Calculated properties

The reaction O-H* + Ru(EtCp)2 → O-Ru(EtCp)* + EtCpH (Ru(EtCp)2 = bis(ethylcyclopentadienyl)ruthenium) at a full inhibitor layer of (dimethylamino)trimethylsilane (bound by SiMe3(NMe2) + H* → SiC3H9* + C2H7N; 3.1 per nm²) on hydroxylated monoclinic HfO2(-111), with 2.3 terminal OH and 2.3 bridging OH per nm² (1.31 nm² cell, gas at 10 Pa) was studied in transition-state theory on HSE06-D3(BJ)//r²SCAN+rVV10 (remark: not checked against measurements; crowded by its periodic images; from a constrained structure, not a true saddle; with estimated vibrations), where its base-10 logarithm of the unimolecular rate constant from the adsorbed state in s⁻¹ at 250 °C equals -48.2.
The reaction [C2H3O2]* + Mo(CO)6 → [C2H3O2]Mo(CO)5* + CO at a full inhibitor layer of acetic acid (bound by AcOH → C2H3O2* + ½ H2; 5.6 per nm²) on clean TiN(100) (1.78 nm² of surface per supercell) was studied in r²SCAN+rVV10 (remark: not checked against measurements; other bonds change too), where its ΔETS (vs. separated reactants) equals 1.82 eV, its activation energy Ea referenced to the adsorbed state equals 2.32 eV, its adsorbed-product state energy with respect to the isolated reactants equals 1.11 eV and its energy of the separated products relative to the separated reactants equals 1.13 eV.
Within transition-state theory on rev-vdW-DF2//r²SCAN+rVV10, the reaction AlHMe2 → AlC2H6* + H* (AlHMe2 = hydridodimethylaluminium) at a full inhibitor layer of (dimethylamino)trimethylsilane (bound by SiMe3(NMe2) + H* → SiC3H9* + C2H7N; 2.8 per nm²) on amorphous SiO2 film surface with an areal OH density of 4.1/nm² (1.45 nm² surface unit cell, gas-phase pressure of 10 Pa) (remark: not checked against measurements; one patch of a glass that a learned potential made; the slab has a lower form; with estimated vibrations) is found to have an Arrhenius activation energy of the reaction from the adsorbed state at 250 °C of 0.79 eV, a base-10 logarithm of the unimolecular rate constant from the adsorbed state in s⁻¹ at 250 °C of 5.3, a log10(k_rev/s⁻¹) at 250 °C of -8.4 and a log10 of the reactive sticking probability at 250 °C of -9.6.
Within r²SCAN+rVV10, the reaction [C6H12BO2]* + HfCl4 → Cl* + [C6H12BO2]HfCl3* at a full inhibitor layer of pinacolborane (bound by HBpin → BC6H12O2* + ½ H2; 2.7 per nm²) on clean W(110) (1.48 nm² of surface per supercell) (remark: not checked against measurements; the top may be a constrained point on the way into the layer) is found to have a ΔETS (vs. separated reactants) of 1.55 eV.
The reaction HfCp2Me2 → C12H15Hf* + H* (by C-H scission; HfCp2Me2 = bis(cyclopentadienyl)dimethylhafnium) at a full inhibitor layer of acetic acid (bound by AcOH → C2H3O2* + ½ H2; 7.6 per nm²) on clean Ru(0001) (1.57 nm² surface unit cell, gas-phase pressure of 10 Pa) was studied in transition-state theory on optB88-vdW//r²SCAN+rVV10 (remark: not checked against measurements; a surface atom is drawn up, over an unknown barrier; from a constrained structure, not a true saddle; the inhibitors move aside, over an unknown barrier; with estimated vibrations), where its base-10 logarithm of the unimolecular rate constant from the adsorbed state in s⁻¹ at 250 °C equals -42.6.